DFT results

Zr2Ir (I4/mcm), strained +1.5% in shear between [100] and [001] by PET-OMat-S (machine-learned potential) -> energy relative to the unstrained structure 0.565 meV/atom, σ_shear 0.588 GPa